Simulation summary

| formula | space group | case | observed | method | remark | result |
|---|---|---|---|---|---|---|
| HfPtSe4 | P2/m | - | - | r2SCAN+rVV10 | doubtful: the gap is so narrow that the bands may be inverted | hole mass (harmonic mean over directions) 0.345 m_e |
| hexagonal dicobalt germanide | - | - | density 8.91 g/cm³ (hexagonal, theoretical), a = 3.92, c = 5 Å (NiAs type) | DFT (PBE) | - | density 9.120 g/cm³; mean distance to the nearest neighbour 2.374 Å; lattice constant a 4.000 Å; lattice constant c 5.006 Å; mean distance from the Co site to its first shell of neighbours 2.569 Å |
| NbYSe2Te2 | P-6m2 | P = 4 GPa | - | r2SCAN+D3(BJ) | - | volume 25 Å³/atom |
| Hf2PbCaO6 | Amm2 | P = 10 GPa | - | MACE-MPA-0 (machine-learned potential) | - | volume 13 Å³/atom |
| Cr4InAuSe8 | F-43m | - | - | DFT (PBEsol) | - | volume 21 Å³/atom |
| ordered Sc0.5Ga0.5N | P-4m2 | [100] axis strained uniaxially by +3% | - | DFT-LDA | - | computed smallest direct gap 2.835 eV |
| HfSiC2 | P6_3mc | under biaxial strain of -1.6% in the (0001) plane | - | DFT (PBEsol) | - | strain normal to the (0001) plane 1.439 % |
| FePtNi | P3m1 | -1.5% biaxial strain in the (0001) plane, other dimensions held | - | DFT (PBE) | - | mean distance to the nearest neighbour 2.524 Å; shortest distance from Pt to its first shell of neighbours 2.633 Å; longest distance from Pt to its first shell of neighbours 2.690 Å |
| NbTe2 (niobium ditelluride) | R3m | - | - | rVV10 | - | density of states within about 0.2 eV of the Fermi level 1.007 states/eV per atom; mean Fermi velocity 2.361 10⁵ m/s |
| Ni3FeB4 | Pm | - | - | PET-OMat-S (machine-learned potential) | without LO-TO splitting | highest zone-center phonon 769 cm-1 |
| NbTa2CN2 | Imm2 | under biaxial strain of -1% in the (001) plane | - | DFT (PBE) | - | volume 12 Å³/atom |
| Nb2BiGe2Sb | P4mm | under biaxial strain of -1.6% in the (100) plane | - | PET-MAD-S 1.6 (machine-learned potential) | - | energy relative to the unstrained cell 6.400 meV/atom; mean in-plane stress, positive in tension -3.362 GPa |
| NbOTe | Pmn21 | at 5 GPa | - | rSCAN | - | density of states within about 0.2 eV of the Fermi level 0.583 states/eV per atom |
| KMgScN2 | P-4m2 | +2.4% uniaxial strain along [001] | - | DFT (PBEsol) | - | lattice constant a 3.894 Å; lattice constant c 6.353 Å; density 2.351 g/cm³; mean distance to the nearest neighbour 2.304 Å; shortest distance from Mg to its first shell of neighbours 2.120 Å; longest distance from Mg to its first shell of neighbours 2.120 Å |
| SnGe2SeTe2 | P3m1 | - | - | r2SCAN meta-GGA | - | hole mass (harmonic mean over directions) 0.191 m_e |
| BiLi2AsF12 | P-1 | under biaxial strain of +0.8% in the (001) plane | - | DFT (PBE) | - | longest distance from As to its first shell of neighbours 1.769 Å; strain normal to the (001) plane -0.336 % |
| Hf3Ti2N5 | C2/m | -0.75% biaxial strain in the (100) plane | - | DFT (PBE) | - | density of states within about 0.2 eV of the Fermi level 0.392 states/eV per atom; energy relative to the unstrained cell 1.833 meV/atom; mean in-plane stress, positive in tension -3.628 GPa |
| VOs2Al | Fm-3m | - | - | r2SCAN+rVV10 | - | formation energy -0.6 eV/atom |
| Sr2NCl (strontium nitride chloride) | R-3m | under biaxial strain of -1.5% in the (0001) plane | - | DFT (PBE) | without LO-TO splitting | highest zone-center phonon 389 cm-1 |
| InSc6YN8 | C2/m | - | - | AM05 | - | electron effective mass 0.26 m_e |
| Zr3CrN4 | R-3m | - | - | MACE-MPA-0 (machine-learned potential) | - | volume 11 Å³/atom |
| Ni2Pt2CoSi4 | P3m1 | [0001] axis strained uniaxially by +0.5% | - | DFT (PBE) | - | density of states within about 0.2 eV of the Fermi level 0.491 states/eV per atom; energy relative to the unstrained cell 0.126 meV/atom; uniaxial stress, positive in tension 0.596 GPa |
| AlGaSe3 | R-3 | - | - | DFT (PBE) | - | volume 22 Å³/atom |
| Fe4PtNi3 | I4/mmm | - | - | PET-OMat-S (machine-learned potential) | - | formation energy -0.1 eV/atom |
| β-TaNO | P21/c | -3.6% uniaxial strain along [001] | unstrained TaNO (P21/c): band gap 2.5 eV | r2SCAN meta-GGA | - | computed band gap 2.2 eV |
| elpasolite CLLC | - | - | - | DFT (PBEsol) | - | volume 30 Å³/atom |
| ZnMg2O3 | P-3m1 | (0001) in-plane biaxial strain of +3%, no out-of-plane cell relaxation | - | DFT-LDA | - | electron effective mass 0.30 m_e |
| CuNi2Co2 | R-3m | under biaxial strain of -3% in the (0001) plane | - | DFT (PBEsol) | - | volume 10 Å³/atom |
| ordered Zr0.25Ti0.75Si0.5Ge0.5 | Pmmm | P = 12 GPa | - | r2SCAN meta-GGA | - | computed band gap 0.0 eV |
| InYB2N4 | Cm | - | - | DFT (PBE) | - | volume 13 Å³/atom |
| ordered Si0.5Ge0.5 | Cm | - | - | DFT (PBE) | - | density 3.809 g/cm³; mean distance to the nearest neighbour 2.398 Å; lattice constant a 13.13 Å; lattice constant b 3.959 Å; lattice constant c 5.601 Å; β of the conventional cell 115.2 ° |
| TiSiC2 | P3m1 | - | - | HSE06 hybrid DFT | - | computed band gap 1.9 eV |